## zirconium nitride (space group #225), O bound to the Zr vacancy
r2SCAN+rVV10 on rescaled r2SCAN geometries results
remark: not checked against measurements; a site further from the vacancy may bind it more
log₁₀ cv for 50% O trapping at 100 °C (cv in vacancies per host atom): -2.3
log₁₀ cv for 50% O trapping at 400 °C (cv in vacancies per host atom): -1.7
log₁₀ cv for 50% O trapping at 800 °C (cv in vacancies per host atom): -1.5